Calculations on Ti2AlN MAX phase (-0.5% biaxial strain in the (0001) plane) with r2SCAN meta-GGA yield a mean density of states in a window of roughly ±0.2 eV centred on E_F of 0.451 states/eV per atom, an E_strain of 0.747 meV per atom and a mean in-plane normal stress in the tension-positive convention of -1.815 GPa.